Computed values

We ran DFT (r2SCAN) on I trapped at a vacancy in Mo [Im-3m] (I next to 14 Mo) and found that its Bader charge of I is -0.65 e and its Bader volume of I is 20.2 Å³.